{"compound": "ordered W0.5Mo0.5Te2", "space_group": "Pmmn, orthorhombic", "system": "isolated sheet, 1 layer", "method": "optB88-vdW", "cleavage energy Ecl [J/m^2]": 0.4}